Computed values

Within HSE06-D3(BJ)//r²SCAN+rVV10, the etch step (*Ge)SiH2F + HF(g) → *GeH + SiH2F2(g) (HF breaking the last Si-Ge back bond) on slab of Ge(111) whose top-layer atoms are each capped with one H (1.25 nm² surface cell) (remark: its k-points omit Γ, so the gap may be too wide) is found to have a lowest unoccupied level of the slab (after the step, with any gaseous product gone, relative to vacuum) of -3.05 eV. The reaction Si-H* + SiH3(NiPr2) → Si-NiPr2* + SiH4 (ligand's swap with surface hydrogen) on Si(100)-2×1 slab with the dangling bond of every dimer atom saturated by one H (1.18 nm² supercell) was studied in HSE06-D3(BJ)//r²SCAN+rVV10 (remark: its k-points omit Γ, so the gap may be too wide), where its lowest unoccupied level of the slab (after the step, with any gaseous product gone, relative to vacuum) equals -2.92 eV. The reaction N-H* + N-Si(NH2)3* → (N)2Si(NH2)2* + NH3 (condensation; following N-H* + SiCl4 → N-SiCl3* + HCl and then N-SiCl3* + NH3 → N-SiCl2(NH2)* + HCl and then N-SiCl2(NH2)* + NH3 → N-SiCl(NH2)2* + HCl and then N-SiCl(NH2)2* + NH3 → N-Si(NH2)3* + HCl; the grafted Si is bonded to one NH of the surface) on β-Si3N4(0001) terminated with 6.0 NH2 and 6.0 NH groups per nm² (1.50 nm² supercell) was studied in HSE06-D3(BJ)//r²SCAN+rVV10, where its lowest unoccupied level of the slab (after the step, with any gaseous product gone, relative to vacuum) equals -0.82 eV. The etch step (*O)3Si(CH3) + HF(g) + HF(g) → (*O)3SiF + CH4(g) + HF(g) (HF replacing CH3, with a second HF as the proton's relay) on α-cristobalite SiO2(101) with a surface Si-CH3 density of 4.9 nm⁻² (1.63 nm² surface cell) was studied in HSE06-D3(BJ)//r²SCAN+rVV10, where its lowest unoccupied level of the slab (after the step, with any gaseous product gone, relative to vacuum) equals -0.82 eV.